Calculated properties

compound, case, theory, remark, quadrupole coupling C_Q of ²H [MHz], field-gradient asymmetry η
amorphous InGaZnO4 generated with a cooling rate of 270 K/ps, "H atom (neighbours Ga at 1.57 Å (which has 3 O); nearest O at 2.37 and 2.68 Å) at interstitial H (charge -1; as H on metal; nearest metals Ga at 1.6 Å, Ga at 2.3 Å, In at 2.5 Å, Ga at 3.0 Å and Ga at 3.2 Å)", HSE06 on r2SCAN geometries, "such values missed their lab check, which had only other elements; a learned potential made the glass; usually not the lowest form at this charge", 0.074, 0.17